Calculated properties

Task: estimate the r2SCAN on r2SCAN+rVV10 geometries result for a surface Ti atom (bonded to 5 N, and to O and Al of the adsorbate; 0.1 Å below the adsorbate-free surface's top heavy atom) beside the adsorbed product of the step AlMe2(OiPr) → AlMe(OiPr)* + Me* on pristine TiN(100) (areal coverage of 0.86 per square nanometer) (remark: the program warned about the relaxation's electronic state; the product may have lower forms).
Answer: Bader charge of Ti (ground state) 1.77 e and Bader charge of Ti (with the core hole, counting its charge) 1.40 e

Q: What does r2SCAN on r2SCAN+rVV10 geometries give for a surface Ti atom (bonded to 2 F and 4 O, and to O of the adsorbate; 1.4 Å below the adsorbate-free surface's top heavy atom) beside intact adsorbed iPrOH on fluorinated anatase TiO2(101), with 5.2 terminal F and 5.2 bridging F per nm² (areal coverage of 0.86 per square nanometer)?
A: The Bader charge of Ti (ground state) is 2.39 e.